Crystal  Case  Method  Remark  Smallest bonded O–In distance [angstrom]  Distance from O to its farthest bonded In neighbor [angstrom]  H···A contact length of the accepted hydrogen bond (D = N) [angstrom]
hydroxylated bixbyite In2O3(111), with 3.4 bridging OH per nm²  surface O atom (bonded to 3 In; accepting an H bond from N; 0.5 Å below the adsorbate-free surface's top heavy atom) beside reacted Hf(NMe2)4 (turned into C8H25HfN4 (with H from the slab, on In and O)), coverage 0.56 per nm²  r2SCAN+rVV10  other products may be lower  2.09  2.19  1.60